Simulation summary

1. SrAgO2 (C2/m), (110) surface, 20.0 Å film: TASK work function 5.05 eV
2. (100) BaPd2GeAs surface (I4/mmm), 6.6 Å slab: GGA-PBEsol work function 3.70 eV